Calculated properties

Compound; System; Method; Remark; Effective two-electron correlation energy (U_eff) [eV]
nitrogen substituting for oxygen in amorphous InGaZnO₄; original O-site coordination: Ga, Zn and In at 1.84, 1.96 and 2.19 Å, respectively; r2SCAN; "a learned potential made the glass; not checked against measurements, and a related check on crystals missed; a single hole may be bound too weakly; one site in one model; includes a lasting rearrangement of the glass"; 0.93